DFT results

## monoclinic CsNi2As2 (C2/m)
r²SCAN+rVV10 results
magnetic moment: 0.00 μB/atom

## MgAgAs-type LuPtSb
r2SCAN results
magnetic moment: 0.00 μB/atom

## tetragonal AgMg2GaTe4 (I-42m)
r²SCANh results
magnetic moment: 0.00 μB/atom

## hexagonal ScZr3 (P63/mmc)
r2SCAN results
magnetic moment: 0.00 μB/atom

## monoclinic CaMnSi2O6 (C2/c)
HSE06 results
magnetic moment: 0.00 μB/atom

## triclinic CoHg8As7P8 (P1)
r²SCAN+rVV10 results
magnetic moment: 0.00 μB/atom

## orthorhombic CrFe2AlB4 (Pmmm)
r2SCAN results
remark: the magnetic order is undecided
magnetic moment: 0.00 μB/atom

## hexagonal BaIr3Ga2 (P6/mmm)
r2SCAN results
magnetic moment: 0.00 μB/atom

## BaV6O11 (Cmcm)
r²SCAN+U results
magnetic moment: 0.56 μB/atom

## tetragonal Pd2Zn (I4/mmm)
r2SCAN results
magnetic moment: 0.00 μB/atom

## tetragonal La6Fe13Al (I4/mcm)
r2SCAN results
remark: the magnetic order is undecided
magnetic moment: 0.00 μB/atom

## triclinic SrTm7Ta8C16 (P-1)
r2SCAN results
remark: 4f moments left out
magnetic moment: 0.00 μB/atom